crystal  space group  theory  result
Al₂Rh₄FeMg  P4/mmm  r2SCAN  resistivity–mean free path product along the worst axis 28.3 ×10⁻¹⁶ Ω m²; degree of transport spin polarisation 41 %
Sc₃Y₁₃  Amm2  r2SCAN  resistivity–mean free path product along the worst axis 31.3 ×10⁻¹⁶ Ω m²; degree of transport spin polarisation 23 %
SrPt6Ga12  R-3m  r2SCAN  resistivity–mean free path product along the worst axis 57.3 ×10⁻¹⁶ Ω m²
Pa₅LiSe₈  I-4  r2SCAN  resistivity–mean free path product along the worst axis 166 ×10⁻¹⁶ Ω m²; degree of transport spin polarisation -14 %